We ran HSE06 hybrid DFT on the C(O)-Sc(Hf) complex in HfO2 (space group Pca21, No. 29) (charge 0, spin 1/2, on the O site with 3 Hf at a mean 2.10 Å, about C1 symmetry, nucleus: O with 2 Hf at 2.00 to 2.05 Å and 1 Sc at 2.31 Å, 2.86 Å from the atom with the most spin) (remark: this charge is never the stable one; the electron may be partly the host's own) and found that its principal ¹⁷O hyperfine value (smallest in size) is -4.64 MHz, its principal ¹⁷O hyperfine value (middle in size) is -4.78 MHz, its principal ¹⁷O hyperfine value (largest in size) is -16.2 MHz and its core-polarization part of the isotropic ¹⁷O hyperfine coupling is 2.91 MHz.
We ran HSE06 hybrid DFT on Ge on Zr's site next to Y on Zr's site in monoclinic ZrO2 (space group P21/c) (charge 0, spin 1/2, about C1 symmetry, nucleus: O with 3 Zr at 2.06 to 2.15 Å, 2.76 Å from the atom with the most spin) (remark: a lower, rearranged state exists) and found that its principal ¹⁷O hyperfine value (smallest in size) is -0.25 MHz, its principal ¹⁷O hyperfine value (middle in size) is -0.38 MHz, its principal ¹⁷O hyperfine value (largest in size) is -9.31 MHz and its core-polarization part of the isotropic ¹⁷O hyperfine coupling is 2.34 MHz.
We ran HSE06 hybrid DFT on the C(O)-Mg(Al) complex in alpha-Al2O3 (charge -1, spin 1, about C1 symmetry, nucleus: O with 3 Al at 1.81 to 1.99 Å and 1 Mg at 2.08 Å, 2.65 Å from the atom with the most spin) and found that its principal ¹⁷O hyperfine value (smallest in size) is -11.3 MHz, its principal ¹⁷O hyperfine value (middle in size) is -11.4 MHz, its principal ¹⁷O hyperfine value (largest in size) is -25.8 MHz and its core-polarization part of the isotropic ¹⁷O hyperfine coupling is 3.56 MHz.
We ran HSE06 hybrid DFT on the Ga(Mg)-Li(Mg) complex in MgO (charge +1, spin 1/2, about Cs symmetry, nucleus: O with 6 Mg at 2.07 to 2.13 Å, 2.94 Å from the atom with the most spin, mean of 2 alike) (remark: HSE06, which gave the structure, may spread the hole too far) and found that its principal ¹⁷O hyperfine value (smallest in size) is 3.49 MHz, its principal ¹⁷O hyperfine value (middle in size) is 3.53 MHz, its principal ¹⁷O hyperfine value (largest in size) is -11.5 MHz and its core-polarization part of the isotropic ¹⁷O hyperfine coupling is 4.02 MHz.
When the point defect Y(Hf) in ZrHfO4 (space group Pc, No. 7) (polar orthorhombic phase, Hf and Zr in alternate (001) planes, charge 0, spin 1/2, about C1 symmetry, nucleus: O with 2 Hf at 2.13 to 2.21 Å, 1 Zr at 2.29 Å and 1 O at 2.36 Å, with the most spin) is calculated with HSE06 hybrid DFT (remark: a lower, rearranged state exists; the defect's images may have set the spin's place), the principal ¹⁷O hyperfine value (smallest in size) is 42.7 MHz, the principal ¹⁷O hyperfine value (middle in size) is 44.2 MHz, the principal ¹⁷O hyperfine value (largest in size) is -247 MHz and the core-polarization part of the isotropic ¹⁷O hyperfine coupling is 83.4 MHz.
We ran HSE06 hybrid DFT on the point defect Sc(Ge) in rutile GeO2 (charge 0, spin 1/2, about Cs symmetry, nucleus: O with 3 Ge at 1.87 to 1.92 Å, 2.55 Å from the atom with the most spin, mean of 2 alike) and found that its principal ¹⁷O hyperfine value (smallest in size) is 2.86 MHz, its principal ¹⁷O hyperfine value (middle in size) is 3.27 MHz, its principal ¹⁷O hyperfine value (largest in size) is -16.2 MHz and its core-polarization part of the isotropic ¹⁷O hyperfine coupling is 5.01 MHz.
We ran HSE06 hybrid DFT on the Ge(Y)-v(Y) complex in cubic Y2O3 (charge -1, spin 1/2, on the Y site with 6 O at a mean 2.28 Å and the Y site with 6 O at a mean 2.28 Å, about C1 symmetry, nucleus: O with 2 Y at 2.21 to 2.22 Å, with the most spin) (remark: this charge is never the stable one) and found that its principal ¹⁷O hyperfine value (smallest in size) is 90.4 MHz, its principal ¹⁷O hyperfine value (middle in size) is 93.2 MHz, its principal ¹⁷O hyperfine value (largest in size) is -294 MHz and its core-polarization part of the isotropic ¹⁷O hyperfine coupling is 110 MHz.
When the F(O)-Ge(La) complex in hexagonal La2O3 (charge +1, spin 1/2, on the O site with 6 La at a mean 2.73 Å, about Cs symmetry, nucleus: O with 1 Ge at 1.93 Å and 3 La at 2.50 to 2.58 Å, 1.93 Å from the atom with the most spin, mean of 2 alike) is calculated with HSE06 hybrid DFT (remark: this charge is never the stable one), the principal ¹⁷O hyperfine value (smallest in size) is -84.3 MHz, the principal ¹⁷O hyperfine value (middle in size) is -84.8 MHz, the principal ¹⁷O hyperfine value (largest in size) is -146 MHz and the core-polarization part of the isotropic ¹⁷O hyperfine coupling is 16.0 MHz.
We ran HSE06 hybrid DFT on the point defect Cr(Ti) in tetragonal TiSrO3 (charge -1, spin 3/2, about C1 symmetry, nucleus: O with 1 Ti at 1.87 Å, 1 Cr at 1.98 Å and 3 Sr at 2.67 to 2.76 Å, 1.98 Å from the atom with the most spin, mean of 3 alike) (remark: some of the distortion may be the host's own; its structure isn't quite that of the measured centre) and found that its principal ¹⁷O hyperfine value (smallest in size) is 2.37 MHz, its principal ¹⁷O hyperfine value (middle in size) is 2.51 MHz, its principal ¹⁷O hyperfine value (largest in size) is 4.66 MHz and its core-polarization part of the isotropic ¹⁷O hyperfine coupling is 0.01 MHz.
When Ag on Zn's site next to a vacancy of O in wurtzite ZnO (space group P63mc) (charge 0, spin 1/2, about Cs symmetry, nucleus: O with 4 Zn at 1.93 to 1.99 Å, 3.13 Å from the atom with the most spin) is calculated with HSE06 hybrid DFT (remark: this charge is never the stable one), the principal ¹⁷O hyperfine value (smallest in size) is -10.1 MHz, the principal ¹⁷O hyperfine value (middle in size) is -10.1 MHz, the principal ¹⁷O hyperfine value (largest in size) is -27.0 MHz and the core-polarization part of the isotropic ¹⁷O hyperfine coupling is 4.58 MHz.